compound, symmetry, case, functional, remark, result
Zn4AuAgY6, "I4/mmm, #139", -, LDA, -, ΔH_f -0.47 eV/atom
Zr2N2O, C2/m, "(010) surface, 6.4 Å film", r²SCAN, -, conduction band minimum below the vacuum level 2.92 eV
MgPd5Ag4, P4/mmm, "(110) surface, 8.9 Å film", r²SCAN, -, E_surf 1.24 J m-2
BaPtGa, P4/nmm, "(100) surface, 6.9 Å film", HSE12s, -, DOS near E_F (about ±0.2 eV) 0.545 states/eV per atom
GaIn3Se4, "P1, #1", "neutral vacant Ga site (Va_{Ga}) (site 1 of 2), 32-atom supercell", r2SCAN+D3(BJ), -, calculated maximum bandgap in the neighbourhood of the Fermi energy 0.785 eV; calculated E_gap (HOMO-LUMO) 0.000 eV
(001) Rh3W surface, "Pmmn, #59", t_film = 4.7 Å, r2SCAN+D3(BJ)+SOC, -, DOS near E_F (about ±0.2 eV) 1.374 states/eV per atom
(100) IrLaMgGe2 surface, "I-4m2, #119", t_film = 12.5 Å, optB86b-vdW, doubtful: it includes the strain energy of another functional's geometry, E_surf 1.44 J m-2
SnGe14C, P3m1, "neutral Sn vacancy, 64-atom cell", HSE, -, DOS near E_F (about ±0.4 eV) 0.139 states/eV per atom
Pt3Pb7, Im-3m, -, r²SCAN, -, cell parameter a 10.07 Å; density 13.25 g cm⁻³; ⟨d_NN⟩ 2.931 Å; average distance between Pt and its 9 nearest neighbours 3.000 Å
(11-20) CsHSe surface, "R3m, #160", t_film = 16.8 Å, r²SCAN, -, conduction band minimum below the vacuum level 1.43 eV
(100) In2Sr2O5 surface, "C2/m, #12", t_film = 9.6 Å, GGA-PBEsol, -, E_surf 0.62 J m-2
NiZr4C3, "P6_3/mmc, #194", -, r²SCAN, -, DOS near E_F (about ±0.4 eV) 0.304 states/eV per atom
ScSbS3, "P2_1/m, #11", -, PET-OMat-S+D3(BJ) (machine-learned potential), -, average volume per atom 22.5 A^3/atom
ZrHfCN, "P4mm, #99", "neutral vacant C site (Va_{C}) (next to 5 Hf and 1 Zr), 48-atom supercell", GGA-PBEsol, -, DOS near E_F (about ±0.4 eV) 0.253 states/eV per atom
Sc2AlSi2, P4/mbm, "neutral B interstitial, 30-atom cell", r2SCAN+rVV10, -, DOS near E_F (about ±0.4 eV) 0.359 states/eV per atom
ReBe2, -, "(10-10) film, ~11 Å thick", GGA-PBEsol, -, DOS near E_F (about ±0.2 eV) 0.464 states/eV per atom
MnBa2N4, "Fmmm, #69", -, r²SCAN, doubtful: two programs disagree under PBEsol, ⟨d_NN⟩ 2.206 Å
Al3FeTi2, "P6_3/mmc, #194", -, PBEsol+SOC, -, DOS near E_F (about ±0.4 eV) 1.038 states/eV per atom; highest spin magnetic moment among all atomic sites 0.045 μB
Nb3CN2, "P-62m, #189", -, GGA-PBEsol, -, DOS near E_F (about ±0.2 eV) 0.425 states/eV per atom; G_Hill 198.0 GPa; VRH Young's modulus 492.7 GPa; C11 558.5 GPa; C12 216.5 GPa; C13 135.1 GPa
Au5Sn4, I4/m, "(001) surface, 6.1 Å film", r²SCAN, doubtful: it includes the strain energy of another functional's geometry, E_surf 0.39 J m-2
Hg4Cd4S5Te3, "Pm, #6", -, r²SCAN, -, cell parameter a 7.519 Å; cell parameter along the b axis 4.350 Å; cell length c 14.48 Å
AlB2-type Zn2Sc, -, "neutral vacant Sc site (Va_{Sc}), 36-atom supercell", HSE, -, DOS near E_F (about ±0.4 eV) 0.468 states/eV per atom
Pd9ZrSb2, "P4/mmm, #123", "neutral O at an interstitial site (O_{i}), 24-atom supercell", GGA-PBEsol, -, DOS near E_F (about ±0.4 eV) 0.425 states/eV per atom
B11 AgTi, "P4/nmm, #129", "Fe substituting for Ag (Fe_{Ag}), 1 in every 16 substituted", HSE, doubtful, ΔE_sub 0.60 eV
(001) PdCrAs surface, "Pnma, #62", t_film = 7.5 Å, PBEsol+DMFT, -, largest lasting magnetic moment of any d shell in the paramagnetic regime 3.987 μB; largest instantaneous d-shell magnetic moment 4.133 μB
Al5P3Sb2, Imm2, "neutral Sb interstitial, 50-atom cell, from the pure elements", r²SCAN, -, energy of formation 4.21 eV
FeTiBa2O6, "Fm-3m, #225", "vanadium substituting for Ti, 1 in every 4 substituted", GAM, -, DOS near E_F (about ±0.4 eV) 0.252 states/eV per atom; spin polarization ratio near the Fermi energy 40.71 %; total spin magnetic moment of the cell 17 μB; highest spin magnetic moment among all atomic sites 3.696 μB
(10-10) Ir3Mg2Sb surface, "P-3m1, #164", t_film = 15.3 Å, r2SCAN+SOC, doubtful: it includes the strain energy of another functional's geometry, E_surf 1.56 J m-2
ZrSn4S6Se4, P3m1, "P substituting for S (site 4 of 6), 1 in 18", LDA, -, total spin magnetic moment of the cell 1 μB; highest spin magnetic moment among all atomic sites 0.552 μB
SnGe2SiS8, "P2, #3", -, r²SCAN, -, bulk modulus B_0 23 GPa
LiInW2O8, C2/c, "Cu substituting for Li, 1 in 4", HSE, doubtful: it includes the strain energy of another functional's geometry, ΔE_sub 3.45 eV
Sc3PtAu2In3, P31m, "Cd substituting for Au, 1 in 6", r²SCAN, -, ΔE_sub 1.29 eV